First-principles data

Q: What does GGA-PBEsol give for the (11-20) surface of RuCo [R-3m] (7.7 Å film) (remark: not the ground state; doubtful)?
A: The magnetic moment is 0.68 Bohr magnetons per atom.

Task: estimate the GGA-PBEsol result for a (110) film of TiO2 (about 8 Å thick, with Se for the outermost O).
Answer: magnetic moment 0.10 Bohr magnetons per atom

Q: What does revPBE give for a sheet of VCl3 [R-3] (1 layer)?
A: The magnetic moment is 0.50 Bohr magnetons per atom.

Task: estimate the GGA-PBEsol result for the (110) surface of Co2PtCu [Pmmm] (6.3 Å film).
Answer: magnetic moment 0.99 Bohr magnetons per atom

Task: estimate the GGA-PBEsol result for L10 NiMn [P4/mmm].
Answer: magnetic moment 2.20 Bohr magnetons per atom

Task: estimate the DFT-LDA result for MnFeTe2 [P-3m1].
Answer: magnetic moment 1.20 Bohr magnetons per atom

Task: estimate the GGA-PBE result for As1 Fe1 Li1 [P4/nmm, No. 129].
Answer: magnetic moment 0.11 Bohr magnetons per atom

Task: estimate the DFT-LDA result for Fe1 Li2 Mn1 O8 V2 [C2/m, No. 12].
Answer: magnetic moment 0.64 Bohr magnetons per atom